{"formula": "reaction Ti(CH3)Cl3(g) + 4 Si2Cl6(g) + 2 H2(g) → TiSi2(s) + 6 SiCl4(g) + CH4(g) + 3 HCl(g)", "xc": "optB88-vdW//rev-vdW-DF2", "remark": "this method missed its lab check, putting depositions too far uphill", "electronic reaction energy ΔE_r [eV]": 1.59, "reaction free energy at 200 °C with each gas at 1 bar [eV]": 0.08, "reaction free energy at 300 °C with each gas at 1 bar [eV]": -0.23, "reaction free energy at 400 °C with each gas at 1 bar [eV]": -0.52}